## (0001) surface of β-Si3N4 bearing 6.0 NH2 and 6.0 NH per square nanometer, band of the wag of BH2 bonded to B and N (mixed with the twist of BH2 bonded to B and N; the higher in wavenumber of 2 such; one mode per cell) at the reacting site after the step N-H* + B2H6 → N-B2H5* + H2, lateral cell size 1.5 nm²
PBEsol results
remark: not checked against measurements; the product may have lower forms; rough, from few k-points
infrared intensity (per cell, summed over both in-plane directions): 44 km/mol

## gaseous Al(AsH3), name: (arsine)aluminium
G0W0@ωB97X-D3(BJ)//ωB97X-D3(BJ) results
remark: not checked against measurements
binding energy of occupied level 7 (counted from the highest, with levels of like energy grouped): 13.8 eV
binding energy of occupied level 8 (counted from the highest, with levels of like energy grouped): 13.9 eV
binding energy of occupied level 9 (counted from the highest, with levels of like energy grouped): 21.2 eV

## antipolar orthorhombic (Pbca) HfO2 with S on 1.56% of the anion sites, σ = 0, Hf32O63S supercell
PBEsol results
remark: not checked against measurements
shortest edge of the pseudocubic cell: 5.009 Å
middle edge of the pseudocubic cell: 5.054 Å
longest edge of the pseudocubic cell: 5.236 Å

## MoP (P-6m2), Fe migration by the vacancy mechanism, on Mo's site, paired with a vacancy of Mo, rich limits set by the pure elements or spontaneous vacancies, ignoring other compounds
r2SCAN results
remark: this method missed its lab check; diffusion in real samples may be far faster
activation energy of diffusion with equilibrium vacancies (Mo-rich): 6.06 eV
activation energy of diffusion with equilibrium vacancies (P-rich): 4.64 eV

## aminated monoclinic HfO2(001), with 3.8 bridging NH2 and 3.8 bridging OH per nm², band of the O-H stretch of hydrogen-bonded OH bonded to two Hf (the higher in wavenumber of 2 such; one mode per cell) at the reacting site after the step N-H* + MoO2Cl2 → N-MoO2Cl* + HCl, 1.1 nm² cell
PBEsol results
remark: not checked against measurements; the product may have lower forms
infrared intensity (per cell, field normal to the surface): 0.7 km/mol

## Zr in place of one Rh atom 0.7 Å below the stepped Rh(211) surface
rev-vdW-DF2 results
height of Zr above the clean surface's top atoms: -0.47 Å
displacement of Zr from the lattice site: 0.25 Å
distance from Zr to the nearest Rh: 2.65 Å
Bader charge of Zr: 1.54 e
largest displacement of a host atom: 0.08 Å

## O-deficient site (V_O) with added N close to the a-SiO2/a-InGaZnO4 interface, at a depth of 3.3 Å in amorphous InGaZnO4 from interface 1
HSE06 results
remark: one site in one model; includes a wider rearrangement of the stack; a lower structure may be missing; the passivant doesn't stay bonded at the defect; an unsure charge correction; not checked against measurements
passivation reaction energy (negative if exothermic) exchanging atoms with N2 molecules (Fermi level at mid-gap of amorphous InGaZnO4): -1.09 eV
passivation reaction energy (negative if exothermic) from NH3, releasing 3/2 H2 (Fermi level at mid-gap of amorphous InGaZnO4): 0.02 eV

## sulfur vacancy with an added nitrogen atom near the interface of amorphous HfO2 deposited on monolayer WS2, located in the single layer of WS2, 1.5 Å off interface #1
r²SCAN+rVV10 results
remark: one site in one model; shallow levels aren't counted
stable charge with the Fermi level at the VBM of monolayer WS2: 0.00 e
stable charge with the Fermi level at the CBM of monolayer WS2: -1 e